Calculations on a free-standing 2D crystal of Ga1 Te1 with revTPSS yield an electron affinity (EA) of 3.75 eV.
Calculations on a sheet of MoTe2 with DFT-PBEsol yield an electron affinity (EA) of 3.71 eV.
Calculations on a free-standing 2D crystal of Se2 Zr1 (+2.4% uniaxial strain along a shortest lattice vector, other dimensions held) with PBE0@PBE yield an electron affinity (EA) of 4.36 eV.
Calculations on a free-standing 2D crystal of Pt1 S2 (+2% biaxial strain in its plane) with DFT-HSE06 yield an electron affinity (EA) of 4.45 eV.
With HSE06@PBE, we obtain for a free-standing 2D crystal of ordered In0.5Ga0.5S0.5Se0.5 (-0.75% biaxial strain in its plane) (remark: doubtful) an electron affinity (EA) of 3.94 eV.
With DFT-r2SCAN, we obtain for a free-standing 2D crystal of Cs1 F1 an electron affinity (EA) of 0.31 eV.
With DFT (LDA), we obtain for a free-standing 2D crystal of As1 Ga1 an electron affinity (EA) of 5.30 eV.
Calculations on a free-standing 2D crystal of B1 N1 with DFT-PBEsol yield an electron affinity (EA) of 1.24 eV.
Calculations on a free-standing 2D crystal of S1 Se1 Sn1 (+0.75% biaxial strain in its plane) with HSE06@PBE yield an electron affinity (EA) of 5.01 eV.
Calculations on a free-standing 2D crystal of Cd1 I2 with DFT (LDA) yield an electron affinity (EA) of 4.04 eV.
Calculations on a free-standing 2D crystal of Cl3 I3 Pb1 Ti1 (+0.8% biaxial strain in its plane) with DFT-PBEsol yield an electron affinity (EA) of 5.08 eV.
Calculations on a free-standing 2D crystal of S3 Sb2 with DFT-PBE yield an electron affinity (EA) of 4.16 eV.
Calculations on a free-standing 2D crystal of ordered Mo0.25W0.75S0.5Se1.5 with HSE06@PBE (remark: doubtful) yield an electron affinity (EA) of 3.48 eV.
With DFT-PBEsol, we obtain for a free-standing 2D crystal of Ga1 In5 Se6 (+1% biaxial strain in its plane) (remark: doubtful) an electron affinity (EA) of 4.41 eV.
With DFT-PBEsol, we obtain for a sheet of W2Se3S (+2.4% biaxial strain in its plane) (remark: doubtful) an electron affinity (EA) of 3.92 eV.
Calculations on a free-standing 2D crystal of S1 Se1 Zr1 with DFT-PBEsol (remark: doubtful) yield an electron affinity (EA) of 5.20 eV.